Calculated properties

## PbGe2SiO8 (space group P3)
SevenNet-l3i5 (machine-learned potential) results
remark: without LO-TO splitting
highest-frequency Γ mode without LO–TO splitting: 1060 cm⁻¹

## SrPbBr4 (space group P4/nmm)
PET-MAD-S 1.6+D3(BJ) (machine-learned potential) results
mean atomic volume: 32.1 Å3/atom

## Pt2Si3 (space group P63/mmc)
GGA-PBE results
mean atomic volume: 16.3 Å3/atom

## PtCdAl2 (space group P-3m1), on the lattice of PtZnAl2
GGA-PBEsol results
DOS near EF (about ±0.2 eV): 0.458 states/eV per atom
mean Fermi velocity ⟨vF⟩: 7.946 10⁵ m/s

## LiBi (space group P4/mmm)
revPBE results
mean atomic volume: 24.9 Å3/atom

## Cd7S2Se5 (space group R-3m)
GGA-PBEsol results
remark: doubtful
DOS near EF (about ±0.4 eV): 0.142 states/eV per atom

## platinum disulfide, 2D form
r2SCAN meta-GGA results
mean nearest-neighbour distance: 2.389 angstrom
height difference Δz between the highest and lowest atoms: 2.483 angstrom
cell length a: 3.536 angstrom
mean Pt-site bond distance (CN = 6): 2.389 angstrom

## PtMn (space group P4/mmm)
r2SCAN meta-GGA results
remark: not the ground state
bulk modulus: 184 GPa

## ScNbInC (space group P6_3mc)
r2SCAN meta-GGA results
formation energy: -0.69 eV/atom

## Sn5Si3 (space group P-43m)
GFN1-xTB (tight binding) results
softest optical mode frequency at q = 0 (negative if unstable): -25.32 cm⁻¹

## KMo3Se3 (space group P63/m)
GGA-PBE results
mean atomic volume: 24.0 Å3/atom

## ordered In0.75Ga0.25As0.5Sb0.5 (space group P-4m2)
HSE06 hybrid DFT results
calculated band-gap energy: 0.00 eV

## Pb2Si4CGe5 (space group P3m1), on the lattice of Sn2Si4CGe5
GGA-PBEsol results
DOS near EF (about ±0.4 eV): 0.217 states/eV per atom

## MnFeNi6 (space group P4/mmm)
DFT-LDA results
DOS near EF (about ±0.2 eV): 0.860 states/eV per atom
spin polarisation near the Fermi level: -26.87 %
maximum spin magnetic moment on a single atom: 3.121 μB

## Ti3VO8 (space group P-4m2), +1.5% uniaxial strain along [001]
DFT-LDA results
remark: doubtful: the average over energy may be far from the value at the Fermi level itself, and can even change the other way
DOS near EF (about ±0.4 eV): 0.247 states/eV per atom
spin polarisation near the Fermi level: 83.84 %

## ordered Ge0.5Sn0.5TiC (space group P3m1)
DFT-LDA results
formation energy: 0.22 eV/atom